Simulation summary

trigonal AlB2P2As (P3m1, No. 156), (11-20) facet, 6.7 Å thin film by PBEsol => electron affinity 4.76 eV
orthorhombic Al2O3 (Pbcn, No. 60), (100) facet, 10.6 Å thin film by PBE => electron affinity 2.15 eV; vs experimental value: Al2O3 (phase not stated): electron affinity = 1.35 eV
SiO2, (10-10) thin film, thickness ≈ 7 Å by PBEsol => electron affinity 5.30 eV
tetragonal HfSrO3, (100) facet, 5.8 Å thin film by PBE => electron affinity 1.83 eV
orthorhombic Si2CN4 (Aea2, No. 41), (100) facet, 8.3 Å thin film by PBE0@PBE => electron affinity 2.01 eV
rhombohedral Al3GaSb4 (R3m, No. 160), (11-20) facet, 4.4 Å thin film by PBE => electron affinity 3.70 eV
cubic Cs2SeBr6 (Fm-3m, No. 225), (111) facet, 12.3 Å thin film by PBEsol => electron affinity 4.22 eV
beta-HgS (F-43m), (110) surface, 10.4 Å film by LAK => electron affinity 4.95 eV